At the rev-vdW-DF2 level, an isolated sheet of gamma-InSe in No. 160 (1L nanosheet) shows a ΔHf of -0.43 eV per atom.
According to r2SCAN meta-GGA, As substituting for Se in MgCd3Se4 in P-43m (1 in 16) has a length of lattice vector a of 6.086 angstrom, a mean dopant–neighbour distance over the 4 closest atoms of 2.587 angstrom and a change in average atomic volume of 0.005 %.